Simulation summary

With r²SCAN with HSE06 band edges, we obtain for Au in an interstitial position (Auᵢ) in MgZn₃Se₄ [P-43m] (atomically ordered alloy) (remark: a lower state may be missing) a zero-phonon line (ZPL) for hole capture at q = -1 of 2.32 eV, a Franck–Condon relaxation energy on hole trapping by the -1 charge state of 0.45 eV, a mean energy of the phonons coupled to hole capture by a centre of charge -1 of 25 meV, a Huang–Rhys factor (lower bound) for hole capture in the -1 charge state of 18.0, a classical NMP hole-capture barrier (initial charge state -1) of 1.96 eV and a luminescence band width at room temperature for capture of a hole by the defect with charge -1 of 0.37 eV. Calculations on the aqueous cleavage of the Si-O bond of Si(OH)3-OAs(OH)2 (a cluster model of arsenic-doped oxide) by OH⁻ with N(CH3)4⁺ (associative reaction path, 1 M etchant as a preformed complex, 3 added explicit waters) with LC-ωPBE-D3(BJ)/SMD//B3LYP-D4 (remark: this method missed its lab check) yield a maximum Gibbs energy rise from the reactants or any minimum to a later transition state at 25 °C of 41.6 kJ/mol and a log10 of the per-bond transition state theory rate in s⁻¹ at 25 °C with 1 M preformed etchant complex of 5.5. With PBEsol, we obtain for the band of the O-H stretch of OH bonded to Si (one mode per cell) at the reacting site before the step O-SiMe3* + HfCl4 → O-HfCl3* + SiMe3Cl (earlier: SiMe3(NMe2) binds at O-H and loses NMe2 as HNMe2) on (101)-oriented alpha-cristobalite SiO₂ with 4.9 Q3 Si-OH surface sites per nm² (in-plane cell area of 1.6 nm²) (remark: such values missed their lab check in r2SCAN+rVV10) a band position (harmonic approximation) of 3651 cm^-1. With r²SCAN-D4//ωB97X-D3(BJ), we obtain for the gas-phase ligand exchange PtH2(MeCp)(CH3) + AlH3 → PtH3(MeCp) + AlH2(CH3) (remark: not checked against measurements) a ΔHr(T = 298 K) of -69.2 kJ/mol.